Within r2SCAN meta-GGA, lanthanum uranium oxide (LaUO4) (R-3m, #166) is found to have a calculated electronic band gap of 0.79 eV.
ZrNF (P4/nmm) was studied in HSE06 hybrid DFT, where its calculated electronic band gap equals 2.74 eV.
Within HSE06 hybrid DFT, HfOSe (P4/nmm, #129) is found to have a calculated electronic band gap of 1.68 eV.
Within HSE06 hybrid DFT, mercury tantalum oxide (Hg2Ta2O7) (Fd-3m, #227) is found to have a calculated electronic band gap of 2.13 eV. In the lab, it shows a band gap of 1.8 eV (n-type electrode).
Within HSE06 hybrid DFT, AgZn2GaSe4 (I-42m) is found to have a calculated electronic band gap of 1.89 eV.
Within r²SCAN+rVV10, barium osmium oxide (BaOsO5) (R32, #155) (no spin) is found to have a calculated electronic band gap of 2.21 eV.
Within r²SCAN+rVV10, cesium cadmium oxide (Cs2CdO2) (I4/mmm, #139) is found to have a calculated electronic band gap of 2.11 eV.
AlSbO3 (R-3) was studied in HSE06+D3, where its calculated electronic band gap equals 3.68 eV.